Computed values

| Formula | Space group | Case | Theory | Remark | Result | expt. |
|---|---|---|---|---|---|---|
| an adatom of Se on free-standing monolayer 1T-ZrSe2 | - | - | r2SCAN+rVV10 with spin–orbit coupling | one charge is never the lowest in HSE06 (negative U); such values missed their lab check | (2+/+) level relative to the valence band maximum -0.42 eV; (2+/+) level's depth below the conduction band minimum 1.11 eV; (+2/+1) charge transition level relative to the vacuum level -6.25 eV; (+/0) level relative to the valence band maximum -0.59 eV; (+/0) level's depth below the conduction band minimum 1.27 eV; (+1/0) charge transition level relative to the vacuum level -6.42 eV | - |
| Ti on Hf's site in free-standing monolayer 1T-HfSe2 | - | - | HSE | such values missed their lab check | (2+/0) level relative to the valence band maximum -0.52 eV; (2+/0) level's depth below the conduction band minimum 1.88 eV; (+2/0) charge transition level relative to the vacuum level -6.65 eV; (0/-) level relative to the valence band maximum 0.94 eV; (0/-) level's depth below the conduction band minimum 0.42 eV; (0/-1) charge transition level relative to the vacuum level -5.20 eV | - |
| wurtzite GaN | P63mc | Re on Ga's site | r2SCAN with HSE06 band edges | spin-orbit coupling matters here, and is left out; less sure for a partly filled d or f shell; an unsure finite-size correction; the host's gap may be too narrow | (3+/2+) level relative to the valence band maximum 0.54 eV; (3+/2+) level's depth below the conduction band minimum 2.68 eV | - |
| zinc blende GaAs | F-43m | Si atom occupying a Ga lattice site | r2SCAN with HSE06 band edges + a hydrogenic model with r2SCAN's band mass | spin-orbit coupling matters here, and is left out; not converged with the cell's size; this method missed its lab check | (+/0) level relative to the valence band maximum 1.35 eV; (+/0) level's depth below the conduction band minimum 0.01 eV | GaAs (zincblende, F-43m): defect level below the conduction band = 0.0058 eV (for Si, donor, Ga site) |
| c-Si | - | Re interstitial defect, energetically preferred configuration in each charge state | r²SCAN | - | (0/-) level relative to the valence band maximum 0.76 eV; pressure dependence of the (0/-1) level above EV, d(ET − EV)/dP -12 meV/GPa; ∂(E_CBM − ε(0/-1))/∂P -6 meV/GPa | Si (Fd-3m): defect level below the conduction band = 0.07 eV (for Re, acceptor, probably interstitial) |
| β-Si3N4 | P63/m | interstitial Si, net spin 1 μB at charge -1 and 0 μB at charge -2 | DD-r2SCAN | - | (-/2-) level relative to the valence band maximum 5.30 eV; (-/2-) level's depth below the conduction band minimum 1.66 eV | - |
| C | Fd-3m | As on C's site next to a vacancy of C, in its lowest form at each charge | r²SCAN | - | (0/-) level relative to the valence band maximum 0.98 eV; pressure dependence of the (0/-1) level above EV, d(ET − EV)/dP -1 meV/GPa; ∂(E_CBM − ε(0/-1))/∂P 6 meV/GPa | - |
| Ti on Mo's site in free-standing monolayer 2H-MoSe2 | - | - | r2SCAN+rVV10 | such values missed their lab check | (-/2-) level relative to the valence band maximum 1.45 eV; (-/2-) level's depth below the conduction band minimum 0.12 eV; (-1/-2) charge transition level relative to the vacuum level -4.13 eV | - |
| zinc blende AlAs | - | Si atom occupying an Al lattice site paired with a H interstitial defect, energetically preferred configuration in each charge state | DD-r2SCAN | the pair may not be bound; not checked against measurements | (2+/0) level relative to the valence band maximum 0.60 eV; pressure dependence of the (+2/0) level above EV, d(ET − EV)/dP -28 meV/GPa; ∂(E_CBM − ε(+2/0))/∂P 9 meV/GPa | - |
| C on O's site in free-standing monolayer BiOCl | - | - | r2SCAN+rVV10 with spin–orbit coupling | such values missed their lab check | (2+/2-) level relative to the valence band maximum 1.64 eV; (2+/2-) level's depth below the conduction band minimum 1.21 eV; (+2/-2) charge transition level relative to the vacuum level -6.10 eV | - |
| Fe_W+V_S defect complex in free-standing 2H-WS2 single layer | - | - | HSE | such values missed their lab check | (+/0) level relative to the valence band maximum 0.14 eV; (+/0) level's depth below the conduction band minimum 2.22 eV; (+1/0) charge transition level relative to the vacuum level -5.97 eV; (0/-) level relative to the valence band maximum 1.38 eV; (0/-) level's depth below the conduction band minimum 0.99 eV; (0/-1) charge transition level relative to the vacuum level -4.74 eV | - |
| wurtzite AlN | P63mc | Ca on Al's site, in its lowest form at each charge | HSE | not checked against measurements | (+/0) level relative to the valence band maximum 0.48 eV; pressure dependence of the (+1/0) level above EV, d(ET − EV)/dP -2 meV/GPa; ∂(E_CBM − ε(+1/0))/∂P 45 meV/GPa | - |